DFT results

| formula | space group | case | functional | remark | maximum PF/τ at 300 K [×10¹⁰ W/(m K² s)] | maximum PF/τ at 600 K [×10¹⁰ W/(m K² s)] | maximum PF/τ at 900 K [×10¹⁰ W/(m K² s)] |
|---|---|---|---|---|---|---|---|
| Al2OSi | I-42d | free carriers (electrons) | r2SCAN+SOC | The undoped crystal's own electrons and holes change the coefficient by 10 μV/K or more up to 10²⁰ per cm³ at 300 K, up to 10²⁰ at 600 K and up to 10²⁰ at 900 K, and the second set's often at heavier doping and lower temperature too. Those values, of which some even have their sign reversed, hang on the overlap, and on giving electrons and holes the same relaxation time. r2SCAN can close a real gap. HSE06 gives these bands no gap | 1.7 | 5.6 | 12 |
| GePtSe | Pca21 | free carriers (electrons) | HSE06+SOC | - | 6.7 | 22 | 44 |
| AsLaP4 | P21/m | valence-band holes | HSE06+SOC | - | 13 | 28 | 37 |
| AgBaF6Sc | P-31c | valence-band holes | HSE06+SOC | The holes are so heavy that they may hop rather than move in bands, which the calculation assumes | 1.1 | 0.75 | 0.54 |